Simulation summary

Q: What does HSE06 hybrid DFT give for Ge on Si's site next to Zn on Si's site in diamond cubic Si (Fd-3m) (charge -1, spin 1/2, about Cs symmetry, nucleus: Si with 4 Si at 2.36 Å, 5.91 Å from the atom with the most spin, mean of 2 alike) (remark: sensitive to the k-mesh)?
A: The Voronoi spin population of the atom is 0.014 electrons, the l = 0 projected spin population in the atom's PAW sphere is 0.001 electrons, the p contribution to the site's PAW-sphere spin magnetisation is 0.005 electrons and the integrated d spin density inside the atomic PAW sphere is 0.001 electrons.

Task: estimate the PBEsol on HSE06 geometries result for a vacancy of C next to interstitial H in 3C-SiC (F-43m) (3C polytype, charge 0, spin 1/2, about C2v symmetry, nucleus: Si with 3 C at 1.88 to 1.97 Å, 3.18 Å from the atom with the most spin, mean of 2 alike) (remark: another electronic state than HSE06's).
Answer: Voronoi spin population of the atom 0.016 electrons

Q: What does HSE06 hybrid DFT give for Al on Si's site in β-Si3N4 (P63/m) (charge 0, spin 1/2, about Cs symmetry, nucleus: Si with 4 N at 1.73 to 1.74 Å, 3.36 Å from the atom with the most spin, mean of 4 alike)?
A: The Voronoi spin population of the atom is 0.000 electrons, the l = 0 projected spin population in the atom's PAW sphere is -0.001 electrons, the p contribution to the site's PAW-sphere spin magnetisation is -0.001 electrons and the integrated d spin density inside the atomic PAW sphere is 0.001 electrons.

Q: What does PBEsol on HSE06 geometries give for the V_O–Y_Hf complex in monoclinic hafnium oxide (charge 0, spin 1/2, on the O site with 3 Hf at a mean 2.08 Å, about C1 symmetry, nucleus: Y with 6 O at 2.14 to 2.29 Å, part of the defect, 4.03 Å from the atom with the most spin)?
A: The Voronoi spin population of the atom is 0.160 electrons.